Simulation summary

| Crystal | System | Functional | Remark | Binding energy (positive if bound) relative to interstitial H 5.1 Å into the GaN (Fermi level at mid-gap of GaN) [eV] | Binding energy (positive if bound) relative to interstitial H 5.1 Å into the GaN (Fermi level at the CBM of GaN) [eV] |
|---|---|---|---|---|---|
| Fe on Ga's site with added H near the interface of Al2O3 on GaN(0001) | 3.4 Å into the GaN from interface 1, the Ga face, (0001), of GaN against Al2O3 | HSE06 | one site in one model; not checked against measurements | 0.39 | 0.77 |